Simulation summary

compound; space group; method; mass that the first step takes up as S [%]
CaFe2As2; I4/mmm, no. 139; r²SCAN; 2.7
FeGaGe; Fddd; r²SCAN; 10.8
FeCo3Ge; Cmcm; r²SCAN; 10.5
FeCo8; I4/mmm, no. 139; r²SCAN; 40.5
MoFeP; Pnma; r²SCAN; 11.7